Calculations on NO<sub>3</sub>Zr<sub>12</sub> (space group P312) with MACE-MPA-0 (machine-learned potential) yield a ΔE<sub>f</sub> of -1.29 eV/atom.

Calculations on the (101) surface of Mg2Sc2Co (space group I4/mmm) (12.3 Å film) with LDA yield a magnetization M of 0.05 Bohr magnetons per atom.

Calculations on a neutral Sn vacancy (site 4 of 5) in Sn5Ge10Si (space group P3m1) (48-atom cell) with r2SCAN yield an average outward displacement of the defect's nearest neighbors of -0.559 Å and a maximum host-atom displacement of 0.606 Å.

With LDA, we obtain for Mg2HgZnS4 (space group R3m) a ΔE<sub>f</sub> of -1.02 eV/atom.

With r2SCAN, we obtain for F<sub>6</sub>NaRb<sub>2</sub>Ti (space group Fm-3m) (remark: doubtful: the cell's symmetry or starting geometry may have kept it from a lower structure) a near-Fermi-level density of states (DOS, window half-width ≈ 0.4 eV) of 0.420 states/eV per atom.

With HISS, we obtain for GaHRbSb (space group P3m1) a calculated width of the largest electronic gap close to E<sub>F</sub> of 1.738 eV and a calculated energy gap between occupied and unoccupied states of 1.738 eV.

With HSE06, we obtain for vanadium(III) sulfide (space group R-3c) (remark: doubtful: it includes the strain energy of another functional's geometry) a ΔE<sub>f</sub> of -0.97 eV/atom.

With MGGAC, we obtain for a (101) slab of Li<sub>6</sub>S<sub>2</sub>Se (space group I4/mmm) (15.8 Å film) an EA of 1.24 eV.

Calculations on the (110) surface of Hf2NbAg (space group P4/mmm) (9.5 Å film) with HSE06 yield a near-Fermi-level density of states (DOS, window half-width ≈ 0.2 eV) of 0.767 states/eV per atom.

With MACE-MPA-0 (machine-learned potential), we obtain for PdAgZn2 (space group Fm-3m) a wavenumber of the lowest-lying optical phonon at the Brillouin zone centre (negative if imaginary) of 104.3 cm⁻¹.

With SOGGA, we obtain for the (100) surface of Y3GeTe2 (space group Immm) (4.2 Å film) a near-Fermi-level density of states (DOS, window half-width ≈ 0.2 eV) of 0.617 states/eV per atom.

With HSEsol, we obtain for a (100) slab of Br<sub>2</sub>Cl<sub>2</sub>MgRb<sub>2</sub> (space group I4/mmm) (12.5 Å film) (remark: doubtful: it includes the strain energy of another functional's geometry) a surface energy γ of 0.22 J/m².

With r2SCAN, we obtain for a (100) slab of AlLaZn (space group Imm2) (4.6 Å film) a mean NN distance of 2.830 Å, a distance between the top and bottom atomic planes of the slab of 2.623 Å and a min. internuclear distance of 2.655 Å.

With LDA, we obtain for neutral interstitial S (S<sub>i</sub>) in ordered SnS<sub>1.25</sub>Te<sub>0.75</sub> (space group P3m1) (36-atom cell) a near-Fermi-level density of states (DOS, window half-width ≈ 0.4 eV) of 0.252 states/eV per atom.

With HSE12, we obtain for a (110) slab of zinc bromide (space group I-42d) (10.2 Å film) a calculated smallest valence-to-conduction band gap at the same k-point of 4.837 eV.

Calculations on a (100) slab of C<sub>4</sub>NbTa<sub>2</sub>Ti (space group I-4m2) (4.4 Å film) with r2SCAN yield a workfunction of 3.26 eV.